Calculated properties

Rb2IrF6 (No. 164)
functional: DFT-r2SCAN
electrons per atom (filled shells, Rb 4p): 6.0
band centre from the valence band top (filled shells, Rb 4p): -9.31 eV
electrons per atom (filled shells, Ir 5d): 6.4
band centre from the valence band top (filled shells, Ir 5d): -3.32 eV
electrons per atom (filled shells, F 2p): 5.6
band centre from the valence band top (filled shells, F 2p): -4.40 eV

GaSnBr5 (No. 9)
functional: r2SCAN+rVV10
field gradient Vzz (Ga): -2.66 ×10²¹ V/m²
field gradient's asymmetry (Ga): 0.99
quadrupole coupling size (Ga): 11.0 MHz
highest NQR line (Ga): 6.32 MHz
field gradient Vzz (Sn): -27.5 ×10²¹ V/m²
field gradient's asymmetry (Sn): 0.11

La2Au4Sn3Ge (No. 115)
functional: DFT-r2SCAN
density: 10.5 g/cm³

AgMg2InS4 (No. 8)
functional: DFT-r2SCAN
elastic constant (C11): 78.7 GPa
elastic constant (C12): 41.7 GPa
elastic constant (C13): 41.6 GPa
elastic constant (C22): 84.7 GPa
elastic constant (C23): 45.8 GPa
elastic constant (C33): 77.6 GPa

Ca2CuSn3 (No. 25)
functional: DFT-r2SCAN
states at the Fermi level: 0.29 per eV per atom

C14H19IN2 (P-1)
functional: r2SCAN with spin–orbit coupling
valence spin splitting: 0.00 meV
valence spin splitting coefficient α: 0.00 eV Å
conduction spin splitting: 0.00 meV
conduction spin splitting coefficient α: 0.00 eV Å

Fe2RhO6 (P42/mnm)
functional: r2SCAN+U
reflectance (450 nm): 31 %
reflectance (550 nm): 36 %
reflectance (633 nm): 38 %
reflectance (650 nm): 38 %

ThPa3O8 (R-3m)
functional: DFT-r2SCAN
wavelength (dip in reflectance): 570 nm
reflectance (dip in reflectance): 6 %